DFT results

Q: What does DFT (PBEsol) give for Zr substituting for Ti (site 1 of 2) in HfTi2NbN4 (space group P3m1) (1 in 8) (remark: doubtful: it includes the strain energy of another functional's geometry)?
A: The substitutional energy is 0.08 eV.